First-principles data

[r2SCAN+D3(BJ)] AuCuAl₂Se₄ [I4̄]: volume = 22.5 Å³/atom